Within ωB97M(2)//PBE0-D3(BJ), the gas-phase reaction Zn(thd)2 → Zn(thd) + thd (thd: 2,2,6,6-tetramethyl-3,5-heptanedionato) (remark: not checked against measurements) is found to have a bond dissociation enthalpy at 298 K of 431.3 kJ/mol.

Within ωB97M-V//PBE0-D3(BJ), the gas-phase reaction RhBr2 → RhBr + Br (remark: not checked against measurements; unsure, as CCSD(T) disagrees; spin-orbit coupling is treated only roughly) is found to have a bond dissociation enthalpy at 298 K of 231.5 kJ/mol, a Gibbs energy of reaction at 298 K and 1 bar of 195 kJ/mol, a Gibbs energy of reaction at 500 K and 1 bar of 168 kJ/mol and a Gibbs energy of reaction at 700 K and 1 bar of 141 kJ/mol.

the gas-phase reaction GeBr → Ge + Br was studied in ωB97M-V//PBE0-D3(BJ), where its bond dissociation enthalpy at 298 K equals 324.7 kJ/mol, its Gibbs energy of reaction at 298 K and 1 bar equals 299 kJ/mol, its Gibbs energy of reaction at 500 K and 1 bar equals 281 kJ/mol and its Gibbs energy of reaction at 700 K and 1 bar equals 262 kJ/mol.

Within ωB97M(2)//PBE0-D3(BJ), the gas-phase reaction GeEtCl3 → GeCl3 + Et is found to have a bond dissociation enthalpy at 298 K of 329.3 kJ/mol.

Within ωB97M(2)//PBE0-D3(BJ), the gas-phase reaction InBr → In + Br (remark: not checked against measurements; spin-orbit coupling is treated only roughly) is found to have a bond dissociation enthalpy at 298 K of 373.7 kJ/mol.

Within PBE0-D3(BJ), the gas-phase reaction SbH2(iPr) → SbH2 + iPr is found to have a bond dissociation enthalpy at 298 K of 203.8 kJ/mol and a reaction entropy at 298 K and 1 bar of 172 J/(mol K).

the gas-phase reaction SnMe3(nBu) → SnMe3 + nBu was studied in CCSD(T)//PBE0-D3(BJ), where its bond dissociation enthalpy at 298 K equals 283.3 kJ/mol.

the gas-phase reaction Mo(EtCp)2H2 → Mo(EtCp)2H + H was studied in ωB97M(2)//PBE0-D3(BJ) (remark: not checked against measurements), where its bond dissociation enthalpy at 298 K equals 290.4 kJ/mol.